Crystal; Space group; Method; Remark; Mixing energy relative to Ni3O4 and Cu3O4 in the Fd-3m structure [meV/atom]
Cu2NiO4; Imma; DFT (PBEsol); doubtful: the cell and its end members may not have kept one structure; -72.89